Simulation summary

| formula | case | method | remark | result |
|---|---|---|---|---|
| amorphous InGaZnO4 of low density (5.53 g/cm³) | O atom (neighbours Ga at 1.87 Å (which has 4 O), In at 2.15 Å (5 O), In at 2.19 Å (5 O); 2.86 Å from the defect) at an O vacancy (charge 0; the missing O was bonded to 3 In; nearest metals In at 1.8 Å, In at 2.3 Å, In at 2.3 Å, Ga at 3.6 Å and Zn at 3.6 Å), 1 eV broadening, energy scale calibrated to ZnO's measured peak | r2SCAN with a full core hole | not checked against measurements; a learned potential made the glass | σ_peak (O K-edge absorption, 1st of 3 peaks) 0.90 Mb; X-ray absorption cross-section σ at the 2nd of 3 O K-edge peaks 0.66 Mb; σ_abs at the 3rd of 3 O K-edge peaks 0.68 Mb |
| amorphous indium-gallium oxide (1:1 In:Ga) | O atom (of a hydroxyl; neighbours In at 2.13 Å (which has 6 O), In at 2.16 Å (5 O), Ga at 2.28 Å (6 O); H at 0.985 Å; 0.99 Å from the defect) at interstitial H (charge +1; as a hydroxyl; nearest metals In at 2.6 Å, Ga at 2.8 Å, In at 2.8 Å, Ga at 3.0 Å and Ga at 3.0 Å), 1 eV broadening, energy scale calibrated to ZnO's measured peak | r2SCAN with half a core hole | not checked against measurements; a learned potential made the glass | σ_peak (O K-edge absorption, 1st of 2 peaks) 0.67 Mb; X-ray absorption cross-section σ at the 2nd of 2 O K-edge peaks 1.52 Mb |
| amorphous In-Ga-Zn oxide (In:Ga:Zn = 3:1:2) | O atom (neighbours In at 2.08 Å (which has 6 O), In at 2.14 Å (5 O), In at 2.15 Å (5 O), In at 2.63 Å (5 O); 2.65 Å from the defect) at an O vacancy (charge 0; the missing O was bonded to 3 In; nearest metals In at 1.8 Å, In at 1.8 Å, In at 2.1 Å, Ga at 3.6 Å and Zn at 3.7 Å), 1 eV broadening, energy scale calibrated to ZnO's measured peak | r2SCAN with half a core hole | not checked against measurements; a learned potential made the glass | σ_peak (O K-edge absorption, 1st of 3 peaks) 1.21 Mb; X-ray absorption cross-section σ at the 2nd of 3 O K-edge peaks 0.80 Mb; σ_abs at the 3rd of 3 O K-edge peaks 0.54 Mb |
| a-InGaZnO (In:Ga:Zn = 1:1:2) | O atom (neighbours Zn at 1.94 Å (which has 4 O), Zn at 1.97 Å (4 O), In at 2.17 Å (6 O)), defect-free, quenched sample 1, 1 eV broadening, energy scale calibrated to ZnO's measured peak | LAK with a full core hole on r2SCAN geometries | not checked against measurements; a learned potential made the glass | σ_peak (O K-edge absorption, 1st of 3 peaks) 0.94 Mb; X-ray absorption cross-section σ at the 2nd of 3 O K-edge peaks 0.73 Mb; σ_abs at the 3rd of 3 O K-edge peaks 0.42 Mb |
| a-InGaZnO (In:Ga:Zn = 1:1:4) | O atom (neighbours Ga at 1.83 Å (which has 4 O), Zn at 2.00 Å (4 O), Ga at 2.07 Å (5 O), Zn at 2.07 Å (5 O)), defect-free, quenched sample 2, rearranged to a lower form, 1 eV broadening, energy scale calibrated to ZnO's measured peak | LAK with a full core hole on r2SCAN geometries | not checked against measurements; a learned potential made the glass | σ_peak (O K-edge absorption, 1st of 3 peaks) 1.17 Mb; X-ray absorption cross-section σ at the 2nd of 3 O K-edge peaks 0.72 Mb; σ_abs at the 3rd of 3 O K-edge peaks 0.39 Mb |
| amorphous In2O3 | O atom (neighbours In at 2.12 Å (which has 6 O), In at 2.12 Å (6 O), In at 2.13 Å (6 O)), defect-free, quenched sample 4, 1 eV broadening, energy scale calibrated to ZnO's measured peak | r2SCAN with a full core hole | not checked against measurements; a learned potential made the glass | σ_peak (O K-edge absorption, 1st of 3 peaks) 1.12 Mb; X-ray absorption cross-section σ at the 2nd of 3 O K-edge peaks 0.71 Mb; σ_abs at the 3rd of 3 O K-edge peaks 0.69 Mb |
| amorphous In-Ga oxide (In:Ga = 3:1) | O atom (of a hydroxyl; neighbours In at 2.12 Å (which has 5 O), In at 2.28 Å (6 O), In at 2.30 Å (6 O); H at 0.987 Å; 0.99 Å from the defect) at interstitial H (charge +1; as a hydroxyl; nearest metals In at 2.4 Å, Ga at 2.7 Å, In at 2.7 Å, In at 2.8 Å and In at 2.9 Å), 1 eV broadening, energy scale calibrated to ZnO's measured peak | LAK with a full core hole on r2SCAN geometries | not checked against measurements; a learned potential made the glass | σ_peak (O K-edge absorption, 1st of 2 peaks) 1.23 Mb; X-ray absorption cross-section σ at the 2nd of 2 O K-edge peaks 0.75 Mb |
| a-InGaZnO (In:Ga:Zn = 1:3:6) | O atom (neighbours Ga at 1.86 Å (which has 4 O), Zn at 1.96 Å (4 O), In at 2.15 Å (6 O); 2.49 Å from the defect) at an O vacancy (charge +2; the missing O was bonded to 1 Ga and 3 Zn; nearest metals Zn at 2.1 Å, Ga at 2.3 Å, Zn at 2.5 Å, Zn at 2.6 Å and Zn at 3.1 Å), 1 eV broadening, energy scale calibrated to ZnO's measured peak | r2SCAN with half a core hole | not checked against measurements; a learned potential made the glass; includes a lasting rearrangement of the glass | σ_peak (O K-edge absorption, 1st of 2 peaks) 1.09 Mb; X-ray absorption cross-section σ at the 2nd of 2 O K-edge peaks 0.50 Mb |
| a-InGaZnO (In:Ga:Zn = 5:1:3) | O atom (neighbours Zn at 1.98 Å (which has 5 O), Zn at 2.06 Å (4 O), In at 2.13 Å (5 O), In at 2.17 Å (6 O)), defect-free, quenched sample 1, 1 eV broadening, energy scale calibrated to ZnO's measured peak | r2SCAN with a full core hole | not checked against measurements; a learned potential made the glass | σ_peak (O K-edge absorption, 1st of 3 peaks) 1.13 Mb; X-ray absorption cross-section σ at the 2nd of 3 O K-edge peaks 1.00 Mb; σ_abs at the 3rd of 3 O K-edge peaks 0.58 Mb |
| a-InGaZnO (In:Ga:Zn = 2:1:1) | O atom (neighbours In at 2.13 Å (which has 5 O), In at 2.16 Å (5 O), Ga at 2.20 Å (5 O), In at 2.33 Å (5 O); 2.44 Å from the defect) at an O vacancy (charge +2; the missing O was bonded to 4 In; nearest metals In at 2.1 Å, In at 2.5 Å, In at 2.6 Å, In at 2.7 Å and Zn at 3.6 Å), 1 eV broadening, energy scale calibrated to ZnO's measured peak | r2SCAN with half a core hole | not checked against measurements; a learned potential made the glass | σ_peak (O K-edge absorption, 1st of 3 peaks) 1.09 Mb; X-ray absorption cross-section σ at the 2nd of 3 O K-edge peaks 0.67 Mb; σ_abs at the 3rd of 3 O K-edge peaks 0.88 Mb |
| a-InGaZnO (In:Ga:Zn = 2:1:2) | O atom (of a hydroxyl; neighbours Zn at 1.94 Å (which has 4 O), In at 2.06 Å (5 O); H at 0.979 Å; 0.98 Å from the defect) at interstitial H (charge +1; as a hydroxyl; nearest metals Zn at 2.5 Å, Zn at 2.5 Å, Zn at 2.5 Å, In at 2.6 Å and In at 2.7 Å), 1 eV broadening, energy scale calibrated to ZnO's measured peak | LAK with a full core hole on r2SCAN geometries | not checked against measurements; a learned potential made the glass; the structure isn't a minimum in HSE06 | σ_peak (O K-edge absorption, 1st of 3 peaks) 1.11 Mb; X-ray absorption cross-section σ at the 2nd of 3 O K-edge peaks 0.97 Mb; σ_abs at the 3rd of 3 O K-edge peaks 0.68 Mb |
| a-InGaZnO (In:Ga:Zn = 4:1:1) | O atom (neighbours Ga at 1.92 Å (which has 4 O), Ga at 1.96 Å (5 O), Zn at 1.99 Å (4 O), In at 2.27 Å (6 O)), defect-free, quenched sample 4, 1 eV broadening, energy scale calibrated to ZnO's measured peak | r2SCAN with a full core hole | not checked against measurements; a learned potential made the glass | σ_peak (O K-edge absorption, 1st of 2 peaks) 1.08 Mb; X-ray absorption cross-section σ at the 2nd of 2 O K-edge peaks 1.21 Mb |
| amorphous In-Ga-Zn oxide (In:Ga:Zn = 5:1:6) | O atom (of a hydroxyl; neighbours In at 2.15 Å (which has 6 O), In at 2.19 Å (6 O), In at 2.37 Å (5 O); H at 0.971 Å; 0.97 Å from the defect) at interstitial H (charge +1; as a hydroxyl; nearest metals In at 2.6 Å, In at 2.6 Å, In at 2.7 Å, In at 2.8 Å and Zn at 3.5 Å), 1 eV broadening, energy scale calibrated to ZnO's measured peak | LAK with a full core hole on r2SCAN geometries | not checked against measurements; a learned potential made the glass; includes a lasting rearrangement of the glass | σ_peak (O K-edge absorption, 1st of 3 peaks) 1.09 Mb; X-ray absorption cross-section σ at the 2nd of 3 O K-edge peaks 0.89 Mb; σ_abs at the 3rd of 3 O K-edge peaks 0.53 Mb |
| am-Ga2O3 | O atom (neighbours Ga at 1.80 Å (which has 4 O), Ga at 1.82 Å (4 O), Ga at 2.34 Å (4 O); 3.01 Å from the defect) at an O vacancy (charge 0; the missing O was bonded to 3 Ga; nearest metals Ga at 1.1 Å, Ga at 1.7 Å, Ga at 2.6 Å, Ga at 3.1 Å and Ga at 3.5 Å), 1 eV broadening, energy scale calibrated to ZnO's measured peak | r2SCAN with half a core hole | not checked against measurements; a learned potential made the glass | σ_peak (O K-edge absorption, 1st of 3 peaks) 1.22 Mb; X-ray absorption cross-section σ at the 2nd of 3 O K-edge peaks 0.99 Mb; σ_abs at the 3rd of 3 O K-edge peaks 0.54 Mb |
| a-InGaZnO (In:Ga:Zn = 10:1:1) | mean spectrum of 8 random O atoms, defect-free, quenched sample 2, 1 eV broadening, energy scale calibrated to ZnO's measured peak | LAK with a full core hole on r2SCAN geometries | not checked against measurements; a learned potential made the glass | σ_peak (O K-edge absorption, 1st of 2 peaks) 0.94 Mb; X-ray absorption cross-section σ at the 2nd of 2 O K-edge peaks 0.71 Mb |
| a-InGaZnO (In:Ga:Zn = 4:2:3) | O atom (neighbours Ga at 1.82 Å (which has 4 O), Ga at 1.85 Å (4 O), In at 2.07 Å (5 O); 2.33 Å from the defect) at an O vacancy (charge +2; the missing O was bonded to 2 In, 1 Ga and 1 Zn; nearest metals Ga at 2.0 Å, In at 2.1 Å, In at 2.5 Å, Zn at 2.6 Å and Zn at 3.2 Å), 1 eV broadening, energy scale calibrated to ZnO's measured peak | r2SCAN with a full core hole | not checked against measurements; a learned potential made the glass | maximum cross section σ_max of the sole O K-edge absorption peak 0.94 Mb |
| amorphous In-Ga-Zn oxide (In:Ga:Zn = 1:3:2) | O atom (neighbours Ga at 1.91 Å (which has 5 O), Zn at 1.94 Å (4 O), Zn at 2.07 Å (4 O), Zn at 2.22 Å (4 O); 3.93 Å from the defect) at an O vacancy (charge 0; the missing O was bonded to 3 In and 1 Ga; nearest metals Ga at 1.7 Å, In at 2.2 Å, In at 2.5 Å, In at 2.6 Å and Zn at 3.1 Å), 1 eV broadening, energy scale calibrated to ZnO's measured peak | r2SCAN with half a core hole | not checked against measurements; a learned potential made the glass | σ_peak (O K-edge absorption, 1st of 3 peaks) 1.69 Mb; X-ray absorption cross-section σ at the 2nd of 3 O K-edge peaks 0.53 Mb; σ_abs at the 3rd of 3 O K-edge peaks 0.53 Mb |
| amorphous In-Zn oxide (In:Zn = 1:3) | O atom (neighbours Zn at 1.98 Å (which has 4 O), Zn at 1.99 Å (4 O), Zn at 2.06 Å (3 O), In at 2.10 Å (5 O); 2.74 Å from the defect) at an O vacancy (charge 0; the missing O was bonded to 2 In and 2 Zn; nearest metals Zn at 1.6 Å, Zn at 1.8 Å, In at 1.9 Å, In at 2.8 Å and Zn at 2.9 Å), 1 eV broadening, energy scale calibrated to ZnO's measured peak | r2SCAN with a full core hole | not checked against measurements; a learned potential made the glass | σ_peak (O K-edge absorption, 1st of 3 peaks) 0.86 Mb; X-ray absorption cross-section σ at the 2nd of 3 O K-edge peaks 0.78 Mb; σ_abs at the 3rd of 3 O K-edge peaks 0.35 Mb |